harmonic transition-state theory on optB88-vdW//rev-vdW-DF2 predicts that SiHCl3* → SiCl3* + H* on Cl-precovered, Si-terminated Mo3Si(110) (8.9 Cl/nm²) (slab cell with a surface area of 1.35 nm²) (remark: the same calculation in rev-vdW-DF2 missed its lab check on clean surfaces' barriers; the layer rearranges into a higher form than its reference, and a lower one may exist; DFT didn't follow the whole path; may be too fast, as any rise to the separated fragments isn't counted) has a log10 of the forward rate constant in s⁻¹ (200 °C) of -18.3, a log10 of the forward rate constant in s⁻¹ (300 °C) of -13.1, a log10 of the forward rate constant in s⁻¹ (400 °C) of -9.5 and a log10 of the reaction probability per collision from the gas (300 °C, if the layer doesn't block it) of -26.1.
r2SCAN meta-GGA gives substitutionally Al-doped w-CdSe (P6₃mc), Al_Cd at 1.39% site fraction of the Cd sublattice, 2.4×10²⁰ cm⁻³ (ordered array of charge-neutral dopants, undoped lattice constants from r2SCAN+rVV10) (remark: the same calculation in HSE06 missed its lab check) a change from spin-orbit coupling in the optical effective mass (undoped host with as many electrons in rigid bands) of 0.0 %.
ωB97M-V/C-PCM//B3LYP-D4 gives the aqueous reaction H2O2 + Sn(OH)(CH3)2(OSn(OH)2(CH3)) → Sn(OH)(CH3)2(OOH) + Sn(OH)3(CH3) (undissociated molecules at 1 mol/L in pure water, no explicit solvent) (remark: checked against only a few measurements) a Gibbs energy of reaction at 25 °C of 3.7 kJ/mol.
HSE06 ΔSCF on r2SCAN geometries gives the chlorine–boron complex (Cl_C–B_C) in 4H-SiC (P63mc, no. 186) (4H polytype, charge +2, on the C site with 4 Si at 1.88 to 1.90 Å and the C site with 4 Si at 1.89 Å, atom: Si with 2 C at 1.83 Å, 1 B at 1.85 Å and 1 Cl at 2.33 Å, 1.8 Å from the defect) (remark: such values missed their lab check; the frozen core may make Si's shifts 10 to 20% too large) a core-level Si 2p binding-energy shift (relative to the same site in the perfect crystal) of 0.79 eV and a core-level Si 2p binding-energy shift (relative to the mean over Si's sites in the perfect crystal) of 0.77 eV.